Computed values

| Compound | Symmetry | Method | Remark | Result |
|---|---|---|---|---|
| monoclinic Pb₂Sn₂Te₃Se | Cm, No. 8 | rev-vdW-DF2 | doubtful: the cell and its end members may not have kept one structure | mixing energy relative to PbSnSe₂ and PbSnTe₂ in the P21/m structure 41.04 meV per atom |
| monoclinic TaPt₂SeS₄Te | Cm, No. 8 | HSE06+D3(BJ) | - | calculated bandgap energy 0.00 eV |